Relaxed structures from a DFT study of the reaction O-Ti(C5Me5)(OMe)2* + O3 → O-Ti(OMe)2(C5Me5O3)* (oxidant's insertion; following O-H* + Ti(C5Me5)(OMe)3 → O-Ti(C5Me5)(OMe)2* + MeOH; the grafted Ti is bonded to one O of the surface) on α-cristobalite SiO2(101) with 4.9 single silanols per nm²

They can include metastable forms and reference structures, such as a clean host or a free molecule. Learned potentials proposed many of the starting structures, and made any amorphous part.

A slab (C12H36O66Si32Ti), relaxed in r2SCAN+rVV10 with the first 40 atoms held:
147
Lattice="12.8567 0 0 -2.0524 12.6918 0 0 0 27.5" pbc="T T F"
H 7.08 2.814 6
H 3.353 5.987 6
H -0.375 9.16 6
H 8.755 12.333 6
H 1.73 0.184 6.474
H 10.859 3.357 6.474
H 7.132 6.53 6.474
H 3.405 9.703 6.474
O 5.86 1.102 7.332
O 2.133 4.275 7.332
O 11.262 7.448 7.332
O 7.535 10.621 7.332
Si 6.589 2.542 7.355
Si 2.862 5.715 7.355
Si -0.866 8.888 7.355
Si 8.264 12.061 7.355
Si 2.254 0.295 7.843
O 9.267 0.518 7.773
Si 11.383 3.467 7.843
O 5.539 3.691 7.773
Si 7.656 6.64 7.843
O 1.812 6.864 7.773
Si 3.929 9.813 7.843
O 10.941 10.037 7.773
O 0 2.816 7.898
O 9.129 5.989 7.898
O 5.402 9.162 7.898
O 1.675 12.335 7.898
Si 5.232 0.017 8.345
O 2.383 1.84 8.29
Si 1.505 3.19 8.345
O 11.512 5.013 8.29
Si 10.634 6.363 8.345
O 7.785 8.186 8.29
Si 6.907 9.536 8.345
O 4.058 11.358 8.29
O 7.806 2.577 8.414
O 4.078 5.75 8.414
O 0.351 8.923 8.414
O 9.481 12.096 8.414
Si 9.11 1.723 8.846
Si 10.776 11.239 8.844
O 10.408 2.681 8.861
Si 5.377 4.89 8.855
O 6.679 5.847 8.863
Si 1.648 8.063 8.853
O 2.952 9.018 8.865
O -0.773 12.187 8.866
O 1.552 3.865 9.805
O 10.68 7.016 9.817
O 6.916 10.16 9.836
O 5.229 0.598 9.857
O 8.958 1.157 10.347
O 1.442 7.472 10.344
O 10.523 10.664 10.329
O 5.196 4.301 10.35
O 0.18 2.127 11.18
Si 0.905 3.575 11.245
O 9.19 5.367 11.199
Si 4.626 0.385 11.344
Si 10.005 6.764 11.252
O 5.458 8.549 11.306
Si 6.272 9.951 11.3
O 1.773 11.672 11.407
O -0.168 4.731 11.596
O 9.003 7.976 11.6
O 3.622 1.608 11.681
O 5.308 11.192 11.655
Si 11.069 10.845 11.837
Si 9.468 1.405 11.863
Si 5.685 4.523 11.88
Si 1.932 7.649 11.877
O -0.336 10.165 11.967
O 10.94 0.791 12.113
O 7.162 3.913 12.121
O 3.405 7.025 12.081
O 9.586 2.978 12.218
O 5.807 6.096 12.223
O -1.619 12.405 12.234
Si 12.498 1.119 12.333
Si 8.703 4.321 12.341
O 2.037 9.2 12.292
O 5.81 0.424 12.445
O 2.065 3.626 12.363
O 11.16 6.741 12.387
Si 4.932 7.447 12.376
O 7.448 9.928 12.414
Si 1.17 10.559 12.422
Si -0.385 5.86 12.736
O 8.421 0.667 12.827
Si 3.369 2.761 12.793
O 0.895 6.842 12.83
Si 8.778 9.083 12.76
O 10.035 10.101 12.838
Si 5.128 12.324 12.812
O 4.653 3.751 12.86
O -0.097 1.829 13.781
O 8.922 5.021 13.804
O 5.05 8.034 13.887
O 1.201 11.081 13.937
H 0.832 1.852 14.067
H 9.831 4.99 14.134
O 2.94 2.14 14.224
O -0.729 5.137 14.159
H 8.676 7.394 14.216
O 8.526 8.347 14.19
H 5.917 8.352 14.163
H -0.412 4.232 14.263
O 5.109 11.709 14.293
H -0.905 9.268 14.398
H -1.327 12.009 14.624
H 3.464 1.449 14.698
H 4.339 11.235 14.659
H -0.07 7.973 15.26
C -0.716 8.842 15.384
H 5.722 1.789 15.603
H 10.347 11.216 15.642
O 4.265 0.348 15.699
Ti 1.705 11.25 15.705
C -1.618 11.848 15.663
H 11.175 8.49 15.762
O 3.337 10.463 15.848
H 0.157 0.122 16.082
H 4.248 8.66 16.233
C 5.328 1.05 16.308
C -0.122 9.843 16.316
H 5.291 10.093 16.308
C -0.532 11.197 16.449
H 1.981 7.866 16.549
C 4.297 9.704 16.545
H 6.141 0.369 16.575
H 2.059 1.216 17.138
H 4.98 1.575 17.204
C 0.912 9.6 17.256
C 1.55 8.267 17.469
C 0.255 11.797 17.47
H 4.138 9.777 17.623
H 0.802 7.546 17.809
C 2.182 0.509 17.96
C 1.153 10.813 17.968
H 2.34 8.303 18.217
H 3.062 0.81 18.527
H 1.314 0.612 18.619
H 2.895 11.781 18.817
C 2.135 11.038 19.074
H 2.652 10.118 19.343
H 1.626 11.4 19.971

A slab (C12H36O66Si32Ti), relaxed in r2SCAN+rVV10 with the first 40 atoms held:
147
Lattice="12.8567 0 0 -2.0524 12.6918 0 0 0 27.5" pbc="T T F"
H 7.08 2.814 6
H 3.353 5.987 6
H -0.375 9.16 6
H 8.755 12.333 6
H 1.73 0.184 6.474
H 10.859 3.357 6.474
H 7.132 6.53 6.474
H 3.405 9.703 6.474
O 5.86 1.102 7.332
O 2.133 4.275 7.332
O 11.262 7.448 7.332
O 7.535 10.621 7.332
Si 6.589 2.542 7.355
Si 2.862 5.715 7.355
Si -0.866 8.888 7.355
Si 8.264 12.061 7.355
Si 2.254 0.295 7.843
O 9.267 0.518 7.773
Si 11.383 3.467 7.843
O 5.539 3.691 7.773
Si 7.656 6.64 7.843
O 1.812 6.864 7.773
Si 3.929 9.813 7.843
O 10.941 10.037 7.773
O 0 2.816 7.898
O 9.129 5.989 7.898
O 5.402 9.162 7.898
O 1.675 12.335 7.898
Si 5.232 0.017 8.345
O 2.383 1.84 8.29
Si 1.505 3.19 8.345
O 11.512 5.013 8.29
Si 10.634 6.363 8.345
O 7.785 8.186 8.29
Si 6.907 9.536 8.345
O 4.058 11.358 8.29
O 7.806 2.577 8.414
O 4.078 5.75 8.414
O 0.351 8.923 8.414
O 9.481 12.096 8.414
Si 9.109 1.721 8.849
Si 10.777 11.24 8.841
O 10.408 2.679 8.862
Si 5.376 4.892 8.858
O 6.68 5.846 8.864
Si 1.646 8.063 8.851
O 2.952 9.016 8.866
O -0.773 12.189 8.865
O 1.553 3.869 9.802
O 10.658 7.009 9.823
O 6.957 10.149 9.834
O 5.233 0.592 9.862
O 8.95 1.149 10.348
O 1.414 7.478 10.338
O 10.539 10.664 10.327
O 5.186 4.333 10.365
O 0.162 2.136 11.163
Si 0.899 3.576 11.237
O 9.202 5.364 11.247
Si 4.633 0.368 11.349
Si 10.007 6.767 11.276
O 5.46 8.543 11.288
Si 6.299 9.931 11.286
O 1.782 11.655 11.405
O -0.168 4.734 11.595
O 9.008 7.979 11.637
O 5.328 11.18 11.592
O 3.634 1.59 11.698
Si 11.083 10.862 11.832
Si 9.459 1.384 11.868
Si 5.672 4.533 11.9
Si 1.933 7.636 11.862
O 3.408 7.006 12.007
O -0.328 10.169 11.983
O 10.937 0.78 12.106
O 7.147 3.915 12.116
O 9.558 2.954 12.232
O -1.598 12.426 12.213
Si 12.494 1.125 12.319
O 5.785 6.097 12.302
O 2.049 9.185 12.297
O 2.061 3.61 12.354
Si 8.688 4.307 12.368
O 11.183 6.752 12.388
Si 4.918 7.458 12.367
O 7.443 9.9 12.428
Si 1.183 10.546 12.427
O 5.817 0.383 12.458
Si -0.376 5.859 12.741
O 8.425 0.615 12.832
Si 3.362 2.752 12.796
O 0.915 6.829 12.834
Si 8.804 9.102 12.791
O 10.035 10.15 12.833
Si 5.135 12.269 12.782
O 4.643 3.742 12.869
O -0.107 1.84 13.766
O 8.861 4.964 13.848
O 5.052 8.068 13.868
O 1.237 11.071 13.942
H 5.159 9.021 13.965
H 0.821 1.865 14.056
O 2.919 2.139 14.227
H -0.437 4.212 14.245
O -0.71 5.134 14.163
H 9.77 5.061 14.164
O 5.112 11.511 14.203
H 8.268 7.592 14.34
O 8.726 8.435 14.266
H -0.894 9.282 14.381
H -1.318 12.031 14.607
H 3.443 1.454 14.708
H 4.3 11.277 14.693
H -0.07 7.987 15.253
C -0.716 8.857 15.369
H 5.705 1.813 15.58
H 10.348 11.226 15.604
C -1.621 11.862 15.641
O 4.253 0.369 15.705
H 11.169 8.507 15.731
Ti 1.694 11.27 15.718
O 3.346 10.52 15.898
H 0.145 0.133 16.062
C 5.317 1.082 16.297
H 4.234 8.705 16.306
C -0.132 9.857 16.307
H 5.297 10.125 16.366
C -0.544 11.211 16.438
H 6.132 0.405 16.572
H 1.962 7.878 16.552
C 4.297 9.753 16.604
H 2.025 1.228 17.136
H 4.976 1.618 17.188
C 0.895 9.616 17.256
C 1.535 8.284 17.472
C 0.232 11.811 17.468
H 4.137 9.837 17.681
H 0.789 7.564 17.817
C 2.156 0.522 17.958
C 1.126 10.827 17.973
H 2.328 8.324 18.217
H 3.039 0.829 18.519
H 1.292 0.622 18.622
H 2.866 11.788 18.837
C 2.096 11.052 19.089
H 2.603 10.129 19.371
H 1.58 11.424 19.978

A slab (C12H36O66Si32Ti), relaxed in r2SCAN+rVV10 with the first 40 atoms held:
147
Lattice="12.8567 0 0 -2.0524 12.6918 0 0 0 27.5" pbc="T T F"
H 7.08 2.814 6
H 3.353 5.987 6
H -0.375 9.16 6
H 8.755 12.333 6
H 1.73 0.184 6.474
H 10.859 3.357 6.474
H 7.132 6.53 6.474
H 3.405 9.703 6.474
O 5.86 1.102 7.332
O 2.133 4.275 7.332
O 11.262 7.448 7.332
O 7.535 10.621 7.332
Si 6.589 2.542 7.355
Si 2.862 5.715 7.355
Si -0.866 8.888 7.355
Si 8.264 12.061 7.355
Si 2.254 0.294 7.843
O 9.266 0.518 7.774
Si 11.383 3.467 7.843
O 5.539 3.691 7.774
Si 7.656 6.64 7.843
O 1.812 6.864 7.774
Si 3.929 9.813 7.843
O 10.942 10.037 7.774
O 0 2.816 7.898
O 9.129 5.989 7.898
O 5.402 9.162 7.898
O 1.675 12.335 7.898
Si 5.232 0.017 8.345
O 2.383 1.84 8.29
Si 1.505 3.19 8.345
O 11.512 5.013 8.29
Si 10.634 6.363 8.345
O 7.785 8.186 8.29
Si 6.907 9.536 8.345
O 4.058 11.358 8.29
O 7.806 2.577 8.414
O 4.078 5.75 8.414
O 0.351 8.923 8.414
O 9.48 12.096 8.414
Si 9.111 1.723 8.846
Si 10.776 11.239 8.844
O 10.409 2.681 8.861
Si 5.377 4.891 8.855
O 6.679 5.847 8.864
Si 1.649 8.063 8.853
O 2.952 9.018 8.866
O -0.773 12.188 8.867
O 1.551 3.864 9.805
O 10.68 7.017 9.817
O 6.914 10.162 9.835
O 5.226 0.596 9.858
O 8.959 1.156 10.347
O 5.195 4.299 10.349
O 1.446 7.478 10.347
O 10.525 10.665 10.33
O 0.179 2.128 11.183
Si 0.904 3.576 11.244
O 9.187 5.373 11.2
Si 4.624 0.387 11.345
Si 10.004 6.768 11.252
O 5.455 8.555 11.308
Si 6.268 9.957 11.299
O 1.769 11.675 11.414
O -0.169 4.733 11.594
O 9.004 7.982 11.597
O 3.622 1.612 11.68
O 5.305 11.198 11.654
Si 11.067 10.847 11.838
Si 9.468 1.408 11.863
Si 5.685 4.525 11.878
Si 1.933 7.653 11.881
O -0.339 10.165 11.974
O 10.939 0.794 12.116
O 7.162 3.915 12.121
O 3.406 7.034 12.093
O 9.588 2.982 12.214
O 5.808 6.099 12.214
O -1.621 12.405 12.239
Si 12.498 1.12 12.337
Si 8.702 4.323 12.341
O 2.033 9.204 12.303
O 5.808 0.427 12.447
O 2.065 3.63 12.362
O 11.159 6.743 12.386
Si 4.937 7.45 12.378
O 7.447 9.937 12.409
Si 1.166 10.563 12.429
Si -0.387 5.861 12.735
O 8.42 0.672 12.827
Si 3.369 2.766 12.791
O 0.894 6.842 12.829
Si 8.772 9.088 12.757
O 10.031 10.103 12.839
Si 5.127 12.329 12.813
O 4.652 3.756 12.859
O -0.094 1.831 13.784
O 8.924 5.019 13.805
O 5.072 8.031 13.89
O 1.198 11.091 13.943
H 0.836 1.853 14.066
H 9.833 4.982 14.135
O 2.941 2.147 14.224
O -0.732 5.139 14.158
H 8.694 7.404 14.222
H 5.951 8.318 14.164
O 8.506 8.349 14.184
H -0.409 4.236 14.265
O 5.11 11.715 14.294
H -1.174 9.363 14.518
H 3.463 1.455 14.699
H 4.342 11.239 14.662
H -1.421 11.892 14.65
H 0.042 8.176 15.001
C -0.708 8.876 15.373
O 4.243 0.366 15.717
Ti 1.698 11.263 15.711
C -1.611 11.898 15.724
H 5.433 2.026 15.899
H 11.371 8.284 15.87
O 3.335 10.485 15.852
H 10.29 11.39 15.878
H 0.323 0.244 16.034
H 4.278 8.688 16.181
C -0.12 9.865 16.32
H 6.205 0.493 16.353
C 5.272 1.062 16.39
H 5.28 10.141 16.373
H 1.985 7.885 16.493
C 4.288 9.716 16.549
C -0.523 11.219 16.483
H 2.256 1.232 17.228
C 0.919 9.6 17.248
H 4.998 1.249 17.434
C 1.547 8.257 17.422
C 0.272 11.793 17.513
H 4.083 9.727 17.621
H 0.79 7.529 17.727
C 2.198 0.495 18.03
C 1.17 10.795 17.985
H 2.329 8.262 18.179
H 1.237 0.632 18.535
H 2.985 0.724 18.749
H 3.001 11.627 18.8
C 2.162 10.986 19.088
H 2.577 10.034 19.417
H 1.687 11.451 19.954

A slab (C12H36O66Si32Ti), relaxed in r2SCAN+rVV10 with the first 40 atoms held:
147
Lattice="12.8567 0 0 -2.0524 12.6918 0 0 0 27.5" pbc="T T F"
H 7.08 2.814 6
H 3.353 5.987 6
H -0.375 9.16 6
H 8.755 12.333 6
H 1.73 0.184 6.474
H 10.859 3.357 6.474
H 7.132 6.53 6.474
H 3.405 9.703 6.474
O 5.86 1.102 7.332
O 2.133 4.275 7.332
O 11.262 7.448 7.332
O 7.535 10.621 7.332
Si 6.589 2.542 7.355
Si 2.862 5.715 7.355
Si -0.866 8.888 7.355
Si 8.264 12.061 7.355
Si 2.254 0.295 7.843
O 9.267 0.518 7.773
Si 11.383 3.467 7.843
O 5.539 3.691 7.773
Si 7.656 6.64 7.843
O 1.812 6.864 7.773
Si 3.929 9.813 7.843
O 10.941 10.037 7.773
O 0 2.816 7.898
O 9.129 5.989 7.898
O 5.402 9.162 7.898
O 1.675 12.335 7.898
Si 5.232 0.017 8.345
O 2.383 1.84 8.29
Si 1.505 3.19 8.345
O 11.512 5.013 8.29
Si 10.634 6.363 8.345
O 7.785 8.186 8.29
Si 6.907 9.536 8.345
O 4.058 11.358 8.29
O 7.806 2.577 8.414
O 4.078 5.75 8.414
O 0.351 8.923 8.414
O 9.481 12.096 8.414
Si 9.111 1.723 8.846
Si 10.776 11.239 8.844
O 10.408 2.682 8.861
Si 5.377 4.89 8.854
O 6.679 5.847 8.863
Si 1.648 8.063 8.853
O 2.952 9.018 8.865
O -0.773 12.188 8.866
O 1.552 3.864 9.805
O 10.68 7.017 9.817
O 6.914 10.161 9.835
O 5.226 0.596 9.858
O 8.959 1.156 10.346
O 5.195 4.299 10.349
O 1.443 7.476 10.346
O 10.526 10.666 10.331
O 0.181 2.125 11.18
Si 0.904 3.573 11.244
O 9.186 5.371 11.199
Si 4.623 0.384 11.345
Si 10.004 6.766 11.252
O 5.452 8.553 11.305
Si 6.266 9.955 11.299
O 1.77 11.671 11.413
O -0.171 4.728 11.594
O 9.003 7.98 11.598
O 3.619 1.608 11.682
O 5.304 11.197 11.652
Si 11.067 10.846 11.84
Si 9.468 1.408 11.862
Si 5.684 4.523 11.878
Si 1.93 7.649 11.88
O -0.34 10.165 11.98
O 10.939 0.794 12.115
O 7.161 3.914 12.121
O 3.403 7.029 12.088
O 9.587 2.981 12.214
O 5.806 6.097 12.216
O -1.622 12.404 12.243
Si 12.498 1.12 12.336
Si 8.701 4.323 12.34
O 2.03 9.199 12.306
O 5.807 0.425 12.447
O 2.064 3.627 12.362
O 11.158 6.74 12.387
Si 4.933 7.448 12.376
O 7.443 9.931 12.411
Si 1.166 10.561 12.431
Si -0.388 5.856 12.734
O 8.419 0.672 12.825
Si 3.368 2.763 12.792
O 0.893 6.837 12.829
Si 8.77 9.085 12.758
O 10.027 10.105 12.839
Si 5.126 12.328 12.811
O 4.652 3.753 12.859
O -0.096 1.835 13.782
O 8.923 5.02 13.804
O 5.061 8.031 13.887
O 1.203 11.091 13.944
H 0.834 1.856 14.065
H 9.832 4.984 14.134
O 2.94 2.145 14.225
O -0.734 5.132 14.157
H 8.69 7.4 14.22
H 5.936 8.326 14.164
O 8.51 8.347 14.186
H -0.417 4.226 14.258
O 5.112 11.713 14.292
H -1.299 9.383 14.592
H 3.464 1.455 14.702
H 4.342 11.242 14.663
H -1.418 11.905 14.658
H 0.065 8.295 14.863
C -0.705 8.891 15.359
O 4.254 0.366 15.714
Ti 1.706 11.264 15.711
C -1.595 11.923 15.734
H 5.548 1.955 15.782
O 3.343 10.483 15.848
H 11.494 8.191 15.884
H 10.297 11.436 15.903
H 0.363 0.272 16.038
H 4.231 8.664 16.216
C -0.118 9.873 16.314
H 5.295 10.081 16.295
H 6.19 0.438 16.438
C 5.296 1.063 16.364
H 1.923 7.859 16.452
C 4.296 9.705 16.535
C -0.512 11.228 16.487
H 2.266 1.232 17.248
C 0.921 9.596 17.238
H 4.985 1.38 17.366
C 1.542 8.248 17.399
C 0.288 11.79 17.52
H 4.144 9.773 17.614
H 0.793 7.534 17.754
C 2.227 0.49 18.047
C 1.18 10.784 17.983
H 2.363 8.251 18.113
H 1.28 0.625 18.577
H 3.032 0.714 18.748
H 2.967 11.667 18.835
C 2.171 10.962 19.089
H 2.641 10.017 19.357
H 1.679 11.346 19.986

A slab (C12H36O69Si32Ti), relaxed in r2SCAN+rVV10 with the first 40 atoms held:
150
Lattice="12.8567 0 0 -2.0524 12.6918 0 0 0 27.5" pbc="T T F"
H 7.08 2.814 6
H 3.353 5.987 6
H -0.375 9.16 6
H 8.755 12.333 6
H 1.73 0.184 6.474
H 10.859 3.357 6.474
H 7.132 6.53 6.474
H 3.405 9.703 6.474
O 5.86 1.102 7.332
O 2.133 4.275 7.332
O 11.262 7.448 7.332
O 7.535 10.621 7.332
Si 6.589 2.542 7.355
Si 2.862 5.715 7.355
Si -0.866 8.888 7.355
Si 8.264 12.061 7.355
Si 2.254 0.295 7.843
O 9.267 0.518 7.773
Si 11.383 3.467 7.843
O 5.539 3.691 7.773
Si 7.656 6.64 7.843
O 1.812 6.864 7.773
Si 3.929 9.813 7.843
O 10.941 10.037 7.773
O 0 2.816 7.898
O 9.129 5.989 7.898
O 5.402 9.162 7.898
O 1.675 12.335 7.898
Si 5.232 0.017 8.345
O 2.383 1.84 8.29
Si 1.505 3.19 8.345
O 11.512 5.013 8.29
Si 10.634 6.363 8.345
O 7.785 8.186 8.29
Si 6.907 9.536 8.345
O 4.058 11.358 8.29
O 7.806 2.577 8.414
O 4.078 5.75 8.414
O 0.351 8.923 8.414
O 9.481 12.096 8.414
Si 9.11 1.723 8.846
Si 10.776 11.239 8.844
O 10.408 2.681 8.861
Si 5.377 4.89 8.854
O 6.679 5.847 8.863
Si 1.649 8.063 8.853
O 2.952 9.019 8.865
O -0.773 12.187 8.866
O 1.55 3.862 9.807
O 10.679 7.017 9.817
O 6.913 10.163 9.834
O 5.229 0.6 9.856
O 8.958 1.157 10.347
O 5.195 4.3 10.349
O 1.447 7.474 10.345
O 10.523 10.665 10.331
O 0.178 2.127 11.187
Si 0.904 3.574 11.247
O 9.191 5.367 11.199
Si 4.624 0.388 11.34
Si 10.004 6.765 11.252
O 5.458 8.551 11.307
Si 6.269 9.954 11.299
O 1.768 11.675 11.403
O -0.167 4.733 11.599
O 9 7.976 11.598
O 3.62 1.611 11.676
O 5.302 11.193 11.654
Si 11.065 10.843 11.84
Si 9.467 1.406 11.864
Si 5.687 4.523 11.878
Si 1.934 7.651 11.879
O -0.338 10.164 11.97
O 10.937 0.789 12.114
O 7.163 3.913 12.117
O 3.407 7.033 12.092
O 9.587 2.978 12.218
O 5.809 6.096 12.218
O -1.623 12.402 12.24
Si 12.495 1.117 12.339
Si 8.703 4.321 12.341
O 2.037 9.204 12.293
O 5.805 0.424 12.444
O 2.065 3.625 12.366
O 11.16 6.744 12.386
Si 4.938 7.448 12.38
O 7.45 9.939 12.406
Si 1.168 10.562 12.416
Si -0.386 5.863 12.737
O 8.417 0.669 12.826
Si 3.371 2.762 12.791
O 0.895 6.845 12.83
Si 8.77 9.083 12.757
O 10.034 10.093 12.84
Si 5.124 12.327 12.809
O 4.654 3.752 12.858
O -0.102 1.825 13.787
O 8.92 5.021 13.803
O 5.07 8.033 13.89
O 1.201 11.09 13.932
H 0.825 1.85 14.077
H 9.825 4.98 14.144
O 2.948 2.136 14.222
O -0.73 5.145 14.162
H 8.691 7.404 14.229
H 5.954 8.292 14.177
O 8.493 8.347 14.182
H -0.407 4.244 14.277
O 5.102 11.713 14.293
H -0.922 9.228 14.398
H 4.342 11.213 14.636
H -1.322 12.042 14.646
H 3.476 1.445 14.689
H -0.087 7.941 15.275
C -0.724 8.818 15.388
H 10.358 11.143 15.585
O 4.275 0.33 15.7
Ti 1.724 11.238 15.691
C -1.642 11.816 15.665
H 5.582 1.908 15.789
H 11.169 8.486 15.792
O 3.325 10.423 15.852
H 0.079 0.053 16.127
H 4.236 8.632 16.286
C -0.117 9.826 16.299
H 5.293 10.058 16.266
C 5.289 1.039 16.386
C -0.558 11.175 16.45
H 6.17 0.408 16.531
H 1.903 7.815 16.594
C 4.306 9.687 16.551
H 2.15 1.227 17.136
C 0.891 9.593 17.259
H 4.923 1.391 17.356
C 1.521 8.266 17.513
C 0.245 11.797 17.457
H 4.178 9.814 17.628
H 0.778 7.576 17.922
C 2.12 0.5 17.95
C 1.133 10.82 17.964
H 2.341 8.329 18.225
O 10.839 10.438 18.354
H 1.154 0.59 18.453
H 2.891 0.765 18.673
H 2.662 11.909 19.025
C 2.037 11.02 19.13
O -1.288 10.016 19.312
H 2.689 10.164 19.297
H 1.427 11.154 20.032
O -0.983 10.866 20.227

A slab (C12H36O69Si32Ti), relaxed in r2SCAN+rVV10 with the first 40 atoms held:
150
Lattice="12.8567 0 0 -2.0524 12.6918 0 0 0 27.5" pbc="T T F"
H 7.08 2.814 6
H 3.353 5.987 6
H -0.375 9.16 6
H 8.755 12.333 6
H 1.73 0.184 6.474
H 10.859 3.357 6.474
H 7.132 6.53 6.474
H 3.405 9.703 6.474
O 5.86 1.102 7.332
O 2.133 4.275 7.332
O 11.262 7.448 7.332
O 7.535 10.621 7.332
Si 6.589 2.542 7.355
Si 2.862 5.715 7.355
Si -0.866 8.888 7.355
Si 8.264 12.061 7.355
Si 2.254 0.295 7.843
O 9.267 0.518 7.773
Si 11.383 3.467 7.843
O 5.539 3.691 7.773
Si 7.656 6.64 7.843
O 1.812 6.864 7.773
Si 3.929 9.813 7.843
O 10.941 10.037 7.773
O 0 2.816 7.898
O 9.129 5.989 7.898
O 5.402 9.162 7.898
O 1.675 12.335 7.898
Si 5.232 0.017 8.345
O 2.383 1.84 8.29
Si 1.505 3.19 8.345
O 11.512 5.013 8.29
Si 10.634 6.363 8.345
O 7.785 8.186 8.29
Si 6.907 9.536 8.345
O 4.058 11.358 8.29
O 7.806 2.577 8.414
O 4.078 5.75 8.414
O 0.351 8.923 8.414
O 9.481 12.096 8.414
Si 9.111 1.723 8.846
Si 10.776 11.239 8.844
O 10.408 2.682 8.861
Si 5.377 4.89 8.854
O 6.679 5.847 8.863
Si 1.649 8.063 8.853
O 2.952 9.019 8.865
O -0.773 12.188 8.866
O 1.55 3.863 9.805
O 10.678 7.015 9.819
O 6.91 10.166 9.832
O 5.227 0.6 9.857
O 8.962 1.152 10.346
O 5.196 4.296 10.348
O 1.449 7.476 10.346
O 10.528 10.668 10.332
O 0.18 2.124 11.184
Si 0.902 3.574 11.245
O 9.186 5.374 11.208
Si 4.622 0.387 11.342
Si 10.004 6.769 11.256
O 5.457 8.553 11.304
Si 6.265 9.958 11.296
O 1.77 11.672 11.405
O -0.171 4.731 11.595
O 9.006 7.985 11.602
O 3.616 1.609 11.68
O 5.295 11.195 11.652
Si 11.068 10.848 11.841
Si 9.469 1.404 11.863
Si 5.689 4.521 11.876
Si 1.936 7.651 11.881
O -0.338 10.165 11.979
O 10.94 0.791 12.12
O 7.164 3.909 12.119
O 3.41 7.035 12.095
O 9.589 2.978 12.209
O 5.812 6.095 12.21
O -1.62 12.404 12.25
Si 12.498 1.119 12.341
Si 8.704 4.319 12.345
O 2.033 9.202 12.304
O 5.803 0.428 12.446
O 2.064 3.63 12.362
O 11.162 6.744 12.389
Si 4.943 7.448 12.377
O 7.447 9.948 12.4
Si 1.168 10.563 12.423
Si -0.386 5.859 12.737
O 8.417 0.669 12.824
Si 3.369 2.767 12.788
O 0.898 6.839 12.829
Si 8.766 9.094 12.757
O 10.03 10.104 12.839
Si 5.123 12.329 12.809
O 4.653 3.753 12.857
O -0.093 1.837 13.784
O 8.923 5.003 13.812
O 5.085 8.03 13.887
O 1.212 11.099 13.935
H 0.839 1.866 14.059
H 9.828 4.962 14.15
O 2.938 2.15 14.223
O -0.726 5.138 14.161
H 5.974 8.269 14.175
O 8.472 8.369 14.183
H -0.407 4.234 14.27
H 8.738 7.448 14.279
O 5.099 11.718 14.293
H -1.4 9.383 14.625
H 4.342 11.213 14.637
H 3.454 1.457 14.695
H 0.003 8.321 14.811
H -1.729 11.656 14.784
C -0.757 8.89 15.35
Ti 1.706 11.255 15.701
O 4.229 0.349 15.752
H 5.519 1.944 15.805
O 3.316 10.445 15.846
C -1.627 11.935 15.831
H 0.542 0.324 15.889
H 11.486 8.174 15.906
H 4.208 8.626 16.186
C -0.151 9.864 16.298
H 5.27 10.043 16.301
H 10.286 11.673 16.326
H 6.184 0.422 16.43
C 5.287 1.045 16.384
H 1.914 7.858 16.394
C 4.272 9.659 16.527
C -0.512 11.216 16.495
C 0.881 9.544 17.232
C 1.487 8.19 17.344
H 2.25 1.181 17.363
H 4.995 1.347 17.395
H 0.71 7.468 17.609
H 4.109 9.708 17.605
C 0.292 11.736 17.561
C 1.186 10.722 17.98
C 2.222 0.412 18.137
H 2.265 8.143 18.102
O 10.011 9.952 18.061
H 1.271 0.515 18.668
H 3.023 0.618 18.847
O -1.006 9.074 18.836
O 11.029 10.052 18.836
H 2.956 11.564 18.902
C 2.157 10.846 19.109
H 2.622 9.889 19.338
H 1.645 11.182 20.013
